Relaxed structures from a DFT study of a Ge vacancy near the interface of SiO2 on Si0.75Ge0.25(110) strained to Si

They can include metastable forms and reference structures, such as a clean host or a free molecule. Learned potentials proposed many of the starting structures, and made any amorphous part.

A periodic cell (Ge23H6O73Si128, charge -2), relaxed in HSE06:
230
Lattice="10.8886 0 0 0 11.5491 0 -0.1192 0.8476 31.2664" pbc="T T T"
Si 1.498 4.103 0.568
Si 7.957 6.098 0.63
Si 1.488 0.335 0.662
Si 7.923 2.184 0.69
Si 2.85 6.053 0.7
Si 1.456 7.916 0.679
Si 2.891 2.217 0.816
Si 2.719 9.896 0.76
Si 8.051 9.959 0.82
Si 6.614 0.241 0.902
Si 6.67 4.158 0.865
Si 6.696 8.051 0.857
Si 10.872 0.327 2.537
Si 9.476 2.227 2.509
Si 0 4.146 2.48
Si 9.47 6.046 2.482
Ge -0.006 7.973 2.592
Si 9.516 9.949 2.638
Si 4.002 6.068 2.742
Si 3.97 9.929 2.748
Si 5.33 0.273 2.829
Si 4.029 2.206 2.828
Ge 5.39 4.15 2.843
Ge 5.377 8.015 2.817
Si 8.143 2.221 4.523
Si 1.249 4.191 4.528
Si 8.18 6.072 4.521
Si 1.201 0.3 4.585
Si 2.64 6.075 4.636
Si 1.268 7.971 4.644
Ge 8.162 9.932 4.631
Si 6.762 0.32 4.664
Ge 2.583 2.229 4.683
Si 6.837 4.158 4.696
Si 6.797 7.971 4.706
Ge 2.616 9.933 4.686
Ge 10.832 4.184 6.544
Si 4.047 6.074 6.543
Si 9.457 6.126 6.505
Si 5.437 0.292 6.609
Si 10.814 0.28 6.558
Ge 4.047 2.241 6.631
Ge 9.421 2.203 6.562
Si 5.444 4.179 6.585
Si 5.401 8.005 6.609
Si 10.829 8.015 6.583
Si 4.053 9.938 6.616
Si 9.473 9.923 6.624
Ge 1.299 0.314 8.531
Si 1.292 4.138 8.538
Si 6.732 4.134 8.527
Ge 2.676 6.087 8.515
Ge 8.079 6.102 8.469
Si 1.306 8.041 8.506
Si 8.104 9.936 8.547
Si 6.753 0.31 8.55
Si 8.094 2.229 8.577
Si 2.668 2.26 8.571
Si 6.691 8.049 8.579
Si 2.703 9.923 8.553
Ge 9.522 6.098 10.434
Ge 5.381 0.32 10.519
Si 10.797 0.341 10.5
Si 3.963 2.244 10.511
Si 10.827 4.098 10.47
Ge 5.375 4.169 10.489
Si 4.015 6.118 10.488
Si 5.357 8.041 10.54
Si -0.015 8.064 10.456
Si 3.97 9.941 10.54
Si 9.487 9.95 10.456
Si 9.401 2.232 10.563
Si 2.621 2.224 12.44
Si 6.792 4.091 12.397
Ge 2.601 6.067 12.42
Ge 8.115 6.082 12.418
Si 6.75 8.046 12.445
Si 1.286 8.074 12.424
Ge 8.141 9.976 12.43
Si 1.188 0.366 12.484
Si 6.782 0.389 12.462
Si 1.203 4.094 12.458
Si 2.61 9.998 12.482
Si 8.2 2.252 12.634
Si 4.076 2.179 14.291
Si 5.457 4.077 14.305
Ge 4.145 6.089 14.323
Si 9.559 6.147 14.32
Si 10.779 4.143 14.441
Si -0.042 8.077 14.352
Si 5.427 8.078 14.383
Si 4.034 9.965 14.375
Si 9.464 9.961 14.431
Si 5.445 11.839 14.387
Ge 10.681 0.478 14.525
Ge 9.151 2.474 15.306
Si 7.045 3.897 16.017
Si 1.539 4.166 16.117
Ge 8.052 6.063 16.149
Si 6.889 0.494 16.228
Si 2.803 2.197 16.238
Si 2.789 6.082 16.251
Ge 1.343 8.01 16.326
Si 8.002 9.995 16.263
Si 1.393 11.867 16.318
Si 6.694 8.057 16.379
Si 2.742 9.95 16.351
Si 9.822 2.379 17.817
Si 5.669 3.989 17.987
Si 0.289 4.249 18.019
Si 9.562 5.954 17.962
Si 4.211 2.167 18.125
Si 4.205 5.884 18.086
Si 9.423 10.023 18.109
Si 5.516 11.762 18.116
Si 10.664 8.014 18.165
Si 0.006 11.861 18.196
Si 5.281 7.935 18.323
Si 4.011 9.985 18.354
O 8.601 2.778 18.884
H 3.35 2.307 19.339
O 8.702 5.496 19.312
O 6.473 4.094 19.447
O 1.066 4.409 19.483
O 3.409 5.628 19.515
O 6.446 11.677 19.496
O 8.606 10.121 19.556
O 0.826 11.674 19.63
Si 8.063 4.063 19.713
O 3.081 10.285 19.716
O 6.111 7.681 19.757
Si 2.074 5.323 20.347
Si 0.376 7.922 20.405
Si 7.458 10.843 20.413
Si 1.735 10.688 20.526
O 1.375 6.7 20.807
O 0.987 9.324 20.956
H 10.003 7.734 21.146
O 8.449 3.899 21.279
Si 6.144 8.178 21.274
O 6.718 9.687 21.285
O 8.083 11.888 21.49
O 2.457 4.538 21.706
O 4.675 8.215 21.981
O 1.932 11.43 21.954
O 6.998 7.176 22.245
O 4.915 3.904 22.514
O 3.018 2.096 22.568
Si 3.32 3.672 22.715
Si 8.752 4.489 22.737
O 9.181 6.058 22.849
Si 7.679 0.77 22.983
O 6.54 1.905 23.016
Si 2.047 0.953 23.142
O 9.954 3.658 23.413
Si 8.138 7.175 23.402
Si 6.067 3.357 23.512
O 7.363 4.313 23.573
Si 4.503 8.312 23.58
O 8.482 8.764 23.622
O 0.659 1.607 23.661
O 8.98 1.245 23.792
O 7.06 11.062 23.751
O 3.322 9.322 23.964
H 0.484 9.574 24.094
Si 10.171 2.251 24.172
O 4.097 6.861 24.194
O 5.896 8.817 24.246
O 2.957 4.028 24.265
Si 7.299 9.614 24.374
O 2.673 11.767 24.45
O 0.885 9.83 24.925
O 5.39 3.302 24.997
O 7.881 6.737 24.965
Si 2.449 10.245 24.959
Si 3.94 3.793 25.533
Si 3.605 6.683 25.729
O 10.092 2.509 25.781
O 2.006 6.914 25.859
O 7.664 9.854 25.933
O 10.278 7.095 26.14
O 4.036 5.227 26.284
Si 8.802 6.426 26.261
O 9.034 4.833 26.353
H 6.717 12.19 26.382
O 3.331 2.679 26.519
O 2.925 10.048 26.498
O 4.362 7.825 26.569
Si 0.8 7.044 26.923
Si 6.834 10.84 26.931
Si 9.464 3.409 26.97
O 5.382 10.212 27.16
Si 4.109 9.259 27.267
O 8.085 7.011 27.59
O 8.153 2.773 27.689
O 1.416 1.324 27.811
Si 2.691 2.303 27.942
O 0.879 5.799 27.932
O 1.006 8.327 27.87
O 10.514 3.589 28.19
O 7.537 10.899 28.382
O 9.911 12.043 28.577
O 2.205 3.663 28.676
O 9.708 9.45 28.747
Si 0.815 4.476 28.821
O 3.881 8.89 28.829
O 3.771 1.52 28.858
O 7.403 4.953 28.943
Si 7.474 3.359 29.04
Si 7.417 6.551 28.984
Si 0.585 12.135 28.981
O 5.948 2.863 29.132
O 5.906 7.13 29.089
Si 0.387 9.198 29.061
O 1.15 10.625 29.125
Si 8.956 10.838 29.1
Si 4.765 7.993 29.856
Si 4.804 2.094 29.958
O 8.297 7.003 30.282
O 0.703 1.331 30.411
O 8.318 2.936 30.366
O 0.574 4.84 30.378
O 0.518 8.534 30.523
O 3.766 7.012 30.668
O 8.808 10.943 30.696
O 5.506 0.937 30.832
O 3.975 3.072 30.938
O 5.52 9.006 30.857
H 3.548 10.763 30.89
H 5.582 5.034 31.01

A periodic cell (Ge47H12O146Si256, charge +2), relaxed in HSE06:
461
Lattice="10.8886 11.5491 0 -10.8886 11.5491 0 -0.1192 0.8476 31.2664" pbc="T T T"
Si 1.514 4.097 0.551
Si -2.927 6.083 0.642
Si -9.388 11.874 0.634
Si 1.495 11.873 0.642
Si 1.508 15.646 0.553
Si -2.922 17.637 0.622
Si 2.863 6.043 0.677
Si 1.464 7.903 0.664
Si -8.158 9.886 0.724
Si 2.723 9.884 0.727
Si -2.956 13.722 0.652
Si 7.931 13.72 0.656
Si 2.859 17.59 0.684
Si 1.469 19.456 0.664
Si 6.71 8.041 0.843
Si -2.828 9.942 0.812
Si 8.063 9.947 0.804
Si -7.985 13.755 0.788
Si 2.898 13.755 0.79
Si -4.202 15.695 0.842
Si -4.183 8.038 0.854
Si -4.259 11.777 0.869
Si 6.626 11.777 0.873
Si 6.68 15.691 0.854
Si 0 0.312 2.511
Si -1.393 2.212 2.47
Si 0.016 4.13 2.458
Si -1.398 6.029 2.474
Si -0.004 11.859 2.52
Si -1.393 13.761 2.47
Si 0.012 15.681 2.46
Si -1.398 17.583 2.462
Ge 0.01 7.956 2.579
Si -1.352 9.93 2.621
Ge 0.011 19.51 2.576
Si -1.351 21.483 2.615
Si 4.025 6.055 2.715
Si -6.901 9.911 2.71
Si 3.983 9.912 2.712
Si 4.021 17.6 2.722
Ge -5.501 7.998 2.807
Ge 5.39 8.003 2.799
Si -5.545 11.803 2.796
Si 5.338 11.804 2.799
Si -6.837 13.737 2.799
Si 4.041 13.736 2.804
Ge -5.485 15.684 2.816
Ge 5.398 15.679 2.827
Si 1.279 4.171 4.49
Si -2.692 6.049 4.5
Si -9.66 11.827 4.546
Si -2.738 13.753 4.468
Si 8.155 13.752 4.471
Si 1.274 15.722 4.491
Si -2.692 17.609 4.49
Si 2.662 6.056 4.603
Si 1.293 7.95 4.618
Ge -8.252 9.911 4.645
Ge -2.706 9.908 4.603
Ge 8.181 9.917 4.598
Si -4.103 11.845 4.621
Si 1.225 11.825 4.554
Si 6.779 11.849 4.624
Ge -8.285 13.758 4.645
Si 2.659 17.605 4.608
Si 1.293 19.501 4.616
Si -4.067 7.949 4.68
Si 6.82 7.959 4.676
Ge 2.635 9.91 4.651
Ge 2.596 13.758 4.654
Si -4.03 15.693 4.662
Si 6.854 15.687 4.672
Si -0.047 0.253 6.511
Ge -1.432 2.177 6.485
Ge -0.027 4.158 6.494
Si -1.4 6.095 6.469
Si 4.076 6.058 6.5
Si -0.052 11.794 6.521
Ge -1.424 13.726 6.478
Si -5.429 15.707 6.543
Ge -0.037 15.717 6.494
Si 4.075 17.598 6.503
Si -1.404 17.66 6.462
Si -5.463 7.977 6.573
Si -0.03 7.98 6.557
Si 5.423 7.989 6.571
Si -6.808 9.906 6.565
Si -1.385 9.887 6.586
Si 4.074 9.914 6.574
Si -5.438 11.815 6.552
Si 5.451 11.818 6.564
Ge -6.816 13.767 6.587
Ge 4.067 13.766 6.592
Si 5.462 15.702 6.561
Si -0.032 19.546 6.553
Si -1.386 21.45 6.581
Ge -2.776 6.067 8.424
Ge -2.792 17.648 8.414
Si 1.328 4.118 8.48
Ge 2.718 6.055 8.471
Si -4.162 8.003 8.531
Si 1.335 8.007 8.481
Si 6.712 8.044 8.537
Si -8.148 9.893 8.5
Si -2.758 9.892 8.498
Si 2.727 9.887 8.51
Si 8.134 9.915 8.496
Ge -9.549 11.828 8.47
Si -4.1 11.816 8.479
Ge 1.337 11.829 8.477
Si 6.778 11.828 8.492
Si 8.115 13.748 8.472
Si -8.192 13.782 8.523
Si -2.795 13.751 8.451
Si 2.693 13.781 8.534
Si -4.12 15.673 8.477
Si 1.328 15.667 8.47
Si 6.76 15.657 8.498
Ge 2.706 17.612 8.47
Si 1.337 19.564 8.475
Si -0.041 0.286 10.433
Si -1.407 2.2 10.391
Si -0.017 4.095 10.405
Ge -1.352 6.071 10.394
Si 4.072 6.113 10.441
Si 0.015 8.026 10.431
Si -1.387 9.901 10.407
Ge -5.498 11.836 10.414
Si -0.054 11.822 10.441
Ge 5.393 11.824 10.449
Si -1.386 13.749 10.373
Ge -5.481 15.675 10.428
Si -0.032 15.667 10.389
Ge -1.352 17.647 10.372
Si 4.048 17.624 10.435
Si 0.016 19.599 10.423
Si -1.386 21.47 10.408
Si -5.48 7.982 10.493
Si 5.388 8.034 10.5
Si -6.86 9.862 10.479
Si 3.968 9.915 10.509
Si -6.895 13.763 10.47
Si 3.995 13.755 10.468
Ge 5.405 15.677 10.468
Si -2.931 13.747 12.123
Si 1.306 4.119 12.349
Si 8.13 13.752 12.319
Si 1.287 15.614 12.331
Ge -2.753 6.059 12.384
Ge 2.673 6.079 12.36
Si -4.156 7.986 12.439
Si 1.295 8.043 12.409
Si 6.726 8.027 12.436
Si -8.181 9.922 12.423
Ge -2.724 9.884 12.383
Ge 8.161 9.919 12.385
Si -9.556 11.817 12.354
Si -4.134 11.797 12.419
Si 1.198 11.91 12.436
Si 6.769 11.851 12.401
Si 2.669 13.734 12.404
Si -8.225 13.751 12.395
Si -4.117 15.698 12.432
Si 6.779 15.65 12.414
Ge -2.753 17.647 12.354
Ge 2.649 17.633 12.383
Si 1.297 19.593 12.402
Si 2.613 9.972 12.473
Ge -1.374 2.235 14.25
Si 0.001 4.181 14.292
Si -1.366 6.103 14.31
Ge 4.104 6.077 14.336
Si -5.474 11.836 14.333
Si 5.418 11.831 14.321
Si -6.837 13.727 14.289
Si 4.058 13.726 14.301
Si -5.463 15.619 14.331
Si 5.427 15.623 14.33
Si 0.11 15.856 14.323
Si -1.391 17.645 14.299
Ge 4.103 17.616 14.334
Ge 0.015 23.345 14.346
Si -5.463 8.044 14.398
Si -0.024 8.027 14.352
Si 5.414 8.053 14.392
Si -6.858 9.925 14.393
Si -1.436 9.914 14.393
Si 4.01 9.944 14.387
Si -0.006 19.555 14.356
Si -1.413 21.425 14.378
Ge -0.215 11.998 14.471
Ge -2.316 13.641 15.924
Si 1.456 4.107 16.138
Si -3.958 15.534 16.119
Ge -2.812 6.058 16.201
Si -4.018 11.867 16.174
Si -8.104 13.729 16.248
Si 1.5 15.644 16.179
Ge -2.806 17.614 16.192
Si 2.722 6.043 16.256
Si -2.82 9.885 16.27
Si 8.076 9.909 16.265
Si 2.676 9.953 16.348
Si 6.751 11.827 16.25
Si -9.532 11.864 16.328
Si 1.319 11.899 16.343
Si 2.804 13.714 16.265
Ge 8.201 13.742 16.273
Si 6.74 15.639 16.263
Si 2.739 17.626 16.264
Si -4.214 8.006 16.397
Ge 1.3 7.986 16.359
Si 6.676 8.028 16.386
Si -8.17 9.946 16.374
Ge 1.302 19.544 16.378
Si -1.349 17.507 18.042
Si 0.194 4.199 18.057
Si -1.367 5.941 18.053
Si 4.115 5.93 18.125
Si -5.338 11.835 18.146
Si -1.142 13.88 18.077
Si -5.312 15.603 18.097
Si 0.223 15.773 18.081
Si -1.216 2.333 18.18
Si -0.223 7.976 18.246
Si -1.475 9.966 18.176
Si 5.449 11.793 18.207
Si -6.707 13.736 18.152
Si 4.125 13.733 18.222
Si 5.452 15.662 18.233
Si 4.037 17.54 18.216
Si -1.479 21.537 18.175
Si -6.833 10.021 18.343
Si -0.029 11.809 18.274
Si -0.227 19.543 18.264
Si -0.022 23.371 18.257
Si 5.26 7.946 18.354
Si -5.604 7.958 18.378
Si 3.969 9.991 18.36
O -2.322 14.315 19.135
O -2.263 17.055 19.336
O -2.276 5.501 19.355
H 3.187 13.723 19.381
H -7.57 13.768 19.367
O 8.641 14.307 19.387
O 1.058 4.342 19.461
O 3.285 5.73 19.523
O -4.403 11.733 19.487
O 6.427 11.72 19.521
O -4.477 15.671 19.52
O 1.066 15.894 19.496
O -2.338 10.098 19.572
O 8.531 10.128 19.559
O -10.004 11.586 19.604
O 0.851 11.612 19.639
O 6.4 15.659 19.58
O 3.111 17.533 19.565
O 3.107 10.291 19.737
O -7.663 10.422 19.717
O -4.803 7.678 19.801
O 6.06 7.702 19.782
Si -2.914 4.13 19.941
Si -2.898 15.657 19.856
Si 2.003 5.281 20.387
Si 1.928 16.892 20.45
Si 0.35 7.909 20.509
Si -3.449 10.863 20.458
Si 7.42 10.867 20.466
Si 0.34 19.503 20.535
Si -9.042 10.689 20.551
Si 1.77 10.669 20.588
O 1.219 6.594 20.891
O 1.247 20.786 20.903
O 1.064 9.278 20.983
O 1.019 18.102 21.002
H -0.945 7.827 21.201
H -0.948 19.625 21.238
Si -4.774 8.197 21.333
Si 6.094 8.197 21.32
O -4.25 9.727 21.274
O 6.647 9.715 21.288
O -2.515 15.559 21.396
O -2.62 4.132 21.497
O -2.803 11.902 21.504
O 8.069 11.908 21.509
O 2.472 4.465 21.679
O 2.52 16.075 21.688
O -8.925 11.468 21.943
O -6.248 8.217 22.009
O 4.619 8.229 21.996
O 1.973 11.471 21.956
O -3.877 7.231 22.287
O -3.913 18.757 22.264
O -5.95 15.505 22.543
O -7.79 13.628 22.601
O 3.082 13.661 22.582
O 4.96 15.513 22.588
Si -7.537 15.214 22.742
Si 3.366 15.238 22.756
Si -2.146 16.117 22.86
O -1.717 17.685 22.903
Si -2.164 4.593 22.956
O -1.702 6.152 23.019
Si -3.188 12.377 23.005
Si 7.704 12.371 23.017
O -4.291 13.545 22.999
O 6.611 13.549 23.037
Si -8.81 12.516 23.168
Si 2.083 12.536 23.167
O -0.923 15.262 23.445
Si -2.781 18.791 23.445
O -0.927 3.703 23.453
Si -2.777 7.273 23.497
O 0.705 1.68 23.638
Si -6.429 8.334 23.618
Si 4.448 8.341 23.607
O 0.701 13.233 23.634
Si -4.809 14.958 23.564
Si 6.088 14.953 23.621
O -2.462 20.382 23.631
O -2.454 8.863 23.669
O -3.526 15.931 23.698
O -3.52 4.371 23.828
O -3.861 11.148 23.769
O 7.034 11.133 23.769
O -1.86 12.827 23.772
O 9.04 12.805 23.779
O -7.659 9.287 23.984
O 3.232 9.31 23.982
Si -0.679 2.279 24.186
O 4.094 6.875 24.209
O -5.045 8.907 24.245
O 5.842 8.892 24.23
Si -0.681 13.837 24.18
O 4.118 18.416 24.225
O 2.95 4.046 24.269
O 2.945 15.602 24.282
Si -3.646 9.707 24.417
Si 7.248 9.681 24.395
O -8.218 11.763 24.471
O 2.69 11.793 24.47
O 0.809 10.078 24.831
O 0.799 21.587 24.827
H 0.391 9.219 24.866
H 0.38 20.73 24.891
Si -8.497 10.25 24.98
Si 2.403 10.28 24.979
O -5.521 14.851 25.022
O -3.016 18.354 25.005
O -3.048 6.847 25.055
O 5.345 14.816 25.06
Si 3.902 15.349 25.574
Si -6.97 15.356 25.554
Si 3.607 6.704 25.749
O -0.773 2.532 25.789
O -0.768 14.08 25.785
Si 3.617 18.248 25.761
O 2.006 6.959 25.871
O 2.016 18.504 25.874
O -3.29 9.936 25.971
O 7.612 9.898 25.952
O -0.593 7.153 26.142
O -0.585 18.69 26.133
O -1.814 4.881 26.345
O 4.015 5.242 26.301
Si -2.071 6.475 26.297
O -1.812 16.419 26.339
O 4.016 16.784 26.318
Si -2.065 18.011 26.273
H 6.7 12.241 26.438
O -8.013 10.009 26.51
O 2.887 10.032 26.507
H -4.221 12.266 26.483
O -7.59 14.239 26.523
O 3.26 14.241 26.537
O -6.504 7.843 26.589
O 4.377 7.848 26.575
Si 0.809 7.042 26.95
Si 0.814 18.582 26.948
Si -1.418 3.441 26.963
Si -4.115 10.901 26.996
Si 6.796 10.881 26.967
Si -1.416 14.983 26.961
O -5.571 10.274 27.196
O 5.336 10.267 27.179
Si -6.804 9.269 27.289
Si 4.092 9.276 27.278
O -2.75 7.035 27.648
O -2.744 14.351 27.648
O -2.762 18.578 27.613
O 8.142 14.358 27.651
O -9.483 12.861 27.809
O 1.39 12.858 27.826
O 0.885 5.78 27.923
O 1.006 8.321 27.901
Si -8.212 13.842 27.947
O 0.889 17.319 27.92
O 1.005 19.86 27.901
Si 2.66 13.838 27.966
O -0.391 3.593 28.205
O -0.394 15.139 28.208
O -3.396 10.897 28.441
O 7.51 10.897 28.414
O -1.009 12.037 28.577
O 9.895 12.04 28.567
O 2.194 3.643 28.704
O -1.201 9.44 28.739
O 2.184 15.185 28.733
O -1.193 20.993 28.739
Si 0.809 4.465 28.828
O -7.022 8.882 28.849
O 3.875 8.89 28.838
Si 0.802 16.012 28.836
O -7.123 13.058 28.852
O 3.759 13.054 28.86
O -3.489 16.51 28.944
O -3.499 4.96 28.955
Si -3.457 6.556 29.009
Si -10.321 12.129 28.974
Si 0.551 12.127 28.989
Si -3.416 14.914 29.011
Si 7.467 14.913 29.015
Si -3.456 18.107 28.987
O -4.962 7.147 29.102
Si 0.361 9.192 29.078
Si -1.952 10.826 29.105
Si 8.946 10.833 29.095
O -4.937 14.406 29.11
O 5.947 14.401 29.11
O -4.962 18.696 29.088
Si 0.368 20.743 29.074
O 1.132 22.169 29.145
O 1.119 10.62 29.161
Si 4.772 7.993 29.847
Si -6.12 7.99 29.859
Si -6.076 13.633 29.934
Si 4.81 13.629 29.938
O -2.573 6.989 30.31
O -2.567 14.479 30.335
O 8.316 14.476 30.338
O -2.572 18.547 30.288
O 0.569 4.846 30.382
O -10.201 12.88 30.406
O 0.668 12.879 30.421
O 0.555 16.404 30.387
O 0.486 8.52 30.54
O 0.492 20.076 30.538
O 3.784 6.996 30.659
O -2.05 10.917 30.71
O 8.833 10.934 30.698
O 3.782 18.538 30.668
O -5.372 12.474 30.81
O 5.516 12.47 30.813
O -5.38 8.998 30.88
O 5.515 9.001 30.867
H -7.32 10.754 30.863
H 3.563 10.753 30.867
O -6.889 14.612 30.933
O 3.999 14.607 30.94
H -5.306 16.579 31.001
H 5.58 16.58 31.012
